First-principles data

Crystal & Case & Method & Remark & Electric displacement field in the film's middle [μC/cm²] \\
\hline
w-GaN(0001) capacitor with NbO2-terminated SrNbO3(001) electrodes under short-circuit boundary conditions & 8 cation planes, cubic perovskite SrNbO3 electrodes pseudomorphically strained to the film, single domain & r²SCAN+rVV10 & not checked against measurements; an interface reacted; sensitive to the k-mesh & 134.8 \\